{"compound": "orthorhombic Rb2GeClBr3", "space_group": "Immm", "method": "PBEsol", "polycrystalline shear wave velocity [km/s]": 1.531, "Debye temperature derived from elastic moduli [K]": 157.6}
{"compound": "orthorhombic W2MoVO8", "space_group": "Cmm2", "method": "PBEsol", "remark": "without LO-TO splitting", "top zone-centre optical mode [cm^-1]": 789}
{"compound": "Zr2PtGe", "system": "(010)-oriented film, around 8 Å in thickness, indices relative to the ordered structure's axes, outermost Pt exchanged for Au", "method": "PBEsol", "DOS near E_F (about ±0.2 eV) [states/eV per atom]": 0.885}
{"compound": "monoclinic Y6AsBi5", "space_group": "C2/m", "method": "TM", "remark": "doubtful: it includes the strain energy of another functional's geometry", "E_form [eV/atom]": -1.05}
{"compound": "rhombohedral MgLa2SnO6", "space_group": "R-3", "system": "(11-20) face, slab thickness = 8.5 Å", "method": "HSE06", "avg. NN distance r_NN [angstrom]": 2.074, "extent of the slab's atomic coordinates along the surface normal [angstrom]": 7.750, "separation of the closest pair of atoms [angstrom]": 1.977}
{"compound": "Ta2MoOs", "space_group": "Fm-3m", "method": "PBEsol", "DOS near E_F (about ±0.4 eV) [states/eV per atom]": 0.319}
{"compound": "cubic AgCu2", "space_group": "Fd-3m", "system": "neutral missing Cu atom, 24 atoms per supercell", "method": "HSE06", "DOS near E_F (about ±0.4 eV) [states/eV per atom]": 0.229}
{"compound": "orthorhombic HfPd8Al2", "space_group": "Immm", "system": "neutral missing Al atom, 33 atoms per supercell", "method": "HSE06", "DOS near E_F (about ±0.4 eV) [states/eV per atom]": 0.256}
{"compound": "Hf2ZrS2Se4", "system": "neutral S-on-Se antisite (next to 2 Hf and 1 Zr) in a sheet, 27 atoms per supercell", "method": "PBEsol", "valence band maximum below the vacuum level [eV]": 5.71}
{"compound": "MgYAu4Zn2", "space_group": "R-3m", "system": "(11-20) surface, 4.5 Å film", "method": "MACE-MPA-0 (machine-learned potential)", "surface energy [J/m2]": 0.77}
{"compound": "monoclinic RuSbAs", "space_group": "P21/c", "system": "(010) face, slab thickness = 6.4 Å", "method": "r2SCAN", "valence band maximum below the vacuum level [eV]": 4.97}
{"compound": "tetragonal WPt6Ag", "space_group": "P4/mmm", "method": "optB88-vdW", "DOS near E_F (about ±0.4 eV) [states/eV per atom]": 0.727}
{"compound": "rhombohedral SrHgO2", "space_group": "R-3m", "method": "PBEsol", "E_form [eV/atom]": -1.77}
{"compound": "rhombohedral RbEuS2", "space_group": "R-3m", "method": "TM", "net magnetic moment μ [Bohr magnetons per atom]": 1.50}
{"compound": "tetragonal U2SiGeO8", "space_group": "I-4", "method": "HSE06", "calculated largest energy gap near the Fermi level [eV]": 1.745, "calculated energy gap between occupied and unoccupied states [eV]": 1.145, "largest local spin magnetic moment μ_spin [Bohr magnetons]": 1.985}
{"compound": "monoclinic NbCo2Te3", "space_group": "P21/m", "system": "2D sheet, 1 monolayer", "method": "HSEsol", "DOS near E_F (about ±0.2 eV) [states/eV per atom]": 0.119, "largest local spin magnetic moment μ_spin [Bohr magnetons]": 1.950}